Simulation summary

* Sr2ZnAsBi [Cmc21], neutral Bi vacancy, 30-atom cell, from the pure elements: r²SCAN+D3(BJ)+SOC (remark: doubtful: it includes the strain energy of another functional's geometry) ΔE_f 3.0 eV